## SnPtS$_3$Se (Cm), neutral S-on-Se antisite defect, 36-atom simulation cell
HSE06+D3(BJ) results
calculated widest gap near the Fermi level: 1.359 eV
calculated gap between filled and empty levels: 1.359 eV

## Sn$_5$As$_4$P (I4/mmm), (100) surface, film thickness 8.0 Å
DFT (PBEsol) results
remark: doubtful
density of states within about 0.2 eV of the Fermi level: 0.602 states/eV per atom

## CsK2At3 (P-3m1)
DFT-LDA results
remark: doubtful: it includes the strain energy of another functional's geometry
formation energy: -1.51 eV/atom

## FePt2Au, (11-20) film, about 8 Å thick
DFT-LDA results
work function: 4.99 eV

## CdAl$_4$P$_4$Se (R3m)
DFT (r2SCAN) results
lattice constant a: 3.923 Å
lattice constant c: 49.15 Å

## Zr$_5$Rh$_2$Pt (Fmmm), substitutional Fe impurity at the Rh site, site fraction 1/8
hybrid DFT (HSE06) results
density of states within about 0.4 eV of the Fermi level: 0.761 states/eV per atom

## ilmenite-type cobalt titanate, (0001) surface, film thickness 9.2 Å
DFT (PBEsol) results
magnetic moment: 0.60 μB/atom

## Ag$_5$F$_3$Br$_2$ (C2/m)
DFT (r2SCAN) results
shear modulus (Hill average): 4.34 GPa
Young's modulus (Hill average): 12.63 GPa
Poisson's ratio (Hill average): 0.456
longitudinal speed of sound in a polycrystal: 2.802 km/s
transverse speed of sound in a polycrystal: 0.795 km/s